DFT results

compound, symmetry, case, theory, remark, computed band gap [eV]
Ca₄SnS₅, "I4/mmm, No. 139", -, HSE06, -, 0.76
LiNb8O10, I41/amd, -, r2SCAN, -, 0.00
Cs₂Te₃, "Cmc2₁, No. 36", -, an optimally tuned hybrid with spin-orbit coupling, -, 1.40
CuGa₃P₂Se₂, "P4̄m2, No. 115", -, HSE06, -, 1.62
CaAl₂Se₂S₂, "R3̄m, No. 166", -, r2SCAN+rVV10, -, 2.35
Mg₃Nb₆O₁₁, "P3̄m1, No. 164", start: r²SCAN, GW (G0W0 from r2SCAN), -, 1.21
ScAl₂CON, "P3m1, No. 156", -, HSE06, -, 3.30
Tb₂TeS₂, "Immm, No. 71", -, HSE06, 4f levels left out, 2.57
Ba₃Rh(CN)₃, "P6₃/m, No. 176", -, r2SCAN, -, 0.55
Mg3Au2Zn, P-3m1, -, r2SCAN, -, 0.00
SrRh₂Ga₃, "Cmcm, No. 63", -, r2SCAN, -, 0.00
monoclinic Sr₂ZnWO₆, -, -, HSE06, -, 4.61